Computed values

Q: What does GGA-PBE give for ScGaAl2N4 in P-42m?
A: The CBM effective mass is 0.31 m0.

Q: What does r²SCAN give for BaSnTi2O7 in Imma?
A: The CBM effective mass is 0.48 m0.

Task: estimate the GLLB-SC result for Pb6SeS5 in C2/m (+1.5% biaxial strain parallel to (010), zero out-of-plane strain).
Answer: CBM effective mass 0.20 m0

Q: What does GGA-PBE give for SiZr2TiO8 in Pmm2 (remark: doubtful)?
A: The CBM effective mass is 1.94 m0.

Q: What does GGA-PBE give for MgZn5O6 in P3m1 ((10-10) in-plane biaxial strain of +0.8%) (remark: doubtful: the differences between the cells may be largely numerical noise or rounding)?
A: The CBM effective mass is 0.18 m0.

Q: What does r²SCAN give for InAlS3 in Cm (remark: doubtful)?
A: The CBM effective mass is 0.53 m0.

Q: What does PW91 give for CaPbS2 in P4/mmm?
A: The CBM effective mass is 0.16 m0.

Q: What does GGA-PBEsol give for MgGeN2 in P3m1 (-2% biaxial strain in the (0001) plane)?
A: The CBM effective mass is 0.14 m0.

Q: What does rSCAN give for Cd2Zn3Te5 in R3m?
A: The CBM effective mass is 0.11 m0.

Task: estimate the GGA-PBEsol result for Sc2YAl2N5 in R-3m.
Answer: CBM effective mass 0.29 m0

Task: estimate the GGA-PBEsol result for a free-standing 2D crystal of Bi2Te2Se.
Answer: CBM effective mass 0.09 m0

Task: estimate the GGA-PBE result for α-Al2O3 in R-3c ((0001) in-plane biaxial strain of -2.4%).
Answer: CBM effective mass 0.39 m0